DFT results

the reaction RuCp2(g) + 5 N2H4(g) → Ru(s) + 10 HCN(g) + 10 H2(g) was studied in ωB97M(2) with measured sublimation enthalpies (remark: the same calculation in ωB97M-V missed its lab check), where its enthalpy change of the reaction at 298 K equals 7.14 eV.
Within ωB97M-V with measured sublimation enthalpies, the reaction MoBr4(g) + 2 H2(g) → Mo(s) + 4 HBr(g) (remark: this method missed its lab check) is found to have an enthalpy change of the reaction at 298 K of -0.33 eV.
the reaction Rh(EtCp)(cod)(g) + 9/2 CH3CH(CH3)OH(g) → Rh(s) + 9/2 CH3C(CH3)O(g) + 15/2 C2H4(g) (cod: 1,5-cyclooctadiene) was studied in ωB97M(2) with measured sublimation enthalpies (remark: the same calculation in ωB97M-V missed its lab check), where its enthalpy change of the reaction at 298 K equals 5.73 eV.
Within ωB97M-V with measured sublimation enthalpies, the reaction Ir(acac)(CO)2(g) + 1/2 BH3(g) → Ir(s) + 1/2 BH2OC(CH3)(CHC(CH3)(O))(g) + 2 CHCOH(g) + 1/2 CO2(g) (acac: acetylacetonate) (remark: this method missed its lab check) is found to have an enthalpy change of the reaction at 298 K of 3.80 eV.